Simulation summary

r2SCAN+rVV10 run on TlEuI3 (Cmcm) finished: calculated density = 5.95 g/cm³, E_compound − E_competing phases = -1 meV per atom, cohesive energy = 3.23 eV per atom
r2SCAN+rVV10 run on Sc2O(OH)2Br2·H2O (P-1, #2) finished: calculated density = 3.22 g/cm³, E_compound − E_competing phases = 19 meV per atom, cohesive energy = 4.75 eV per atom
r2SCAN+rVV10 run on spinel mercury chromite finished: calculated density = 7.54 g/cm³, E_compound − E_competing phases = 40 meV per atom, cohesive energy = 4.69 eV per atom; vs lab value: density = 7540 kg/m³ (cubic F)
r2SCAN meta-GGA run on SrRhSi3 (I4mm, #107) finished: calculated density = 5.04 g/cm³, E_compound − E_competing phases = -1 meV per atom, cohesive energy = 4.87 eV per atom, D(E_F) = 0.34 per eV per atom
r2SCAN+U run on chromium vanadate (CrVO4) (I41md, #109) finished: calculated density = 4.72 g/cm³
r2SCAN+U run on Cu5Co2O7 (C2/m, #12) finished: calculated density = 6.38 g/cm³
r2SCAN meta-GGA run on BaMg(SO4)2 (P-3m1, #164) finished: calculated density = 3.47 g/cm³, E_compound − E_competing phases = 5 meV per atom, cohesive energy = 4.95 eV per atom
r2SCAN+rVV10 run on Rb3FeSe2I2 (I-4m2, #119) finished: calculated density = 4.51 g/cm³, E_compound − E_competing phases = 74 meV per atom, cohesive energy = 3.21 eV per atom